DFT results

## monoclinic HoTbRb2Te4 in P2/m
r2SCAN+rVV10 results
formation energy from the elements: -1.65 eV per atom

## tetragonal Zn5CuPd2Mg2 in P4/mbm
r2SCAN meta-GGA results
cell volume per atom: 15.6 A^3/atom

## SrAgO2 in P4/mmm
r2SCAN meta-GGA results
N(EF): 0.15 per eV per atom

## orthorhombic FeGeOSe in Pca2_1
r2SCAN meta-GGA results
electron density-of-states effective mass: 3.1 m0
effective density of states in the conduction band at 300 K: 1.4e+20 per cm³
gap to the next-higher conduction band in the same spin channel: 0.05 eV
hole effective mass: 7.1 m0
density of states effective mass of holes: 8.2 m0
Nv at 300 K: 5.9e+20 per cm³

## Y6MgS8 in Fm-3m
r2SCAN meta-GGA results
R at λ = 450 nm: 4 %
R at λ = 550 nm: 17 %
R at λ = 633 nm: 46 %
R at λ = 650 nm: 49 %

## hexagonal CoY6Sb2 in P-62m
r2SCAN+rVV10 results
formation energy from the elements: -0.68 eV per atom

## scheelite-type SmAsO4
r2SCAN meta-GGA results
G-modulus: 70.1 GPa
modulus of elasticity: 183 GPa
lateral contraction ratio ν: 0.30
theoretical density: 6.52 g/cm3
B: 154 GPa
elastic anisotropy index Aᵁ: 0.41

## monoclinic PuNi2K2S4 in C2/m
r2SCAN meta-GGA results
cell volume per atom: 22.1 A^3/atom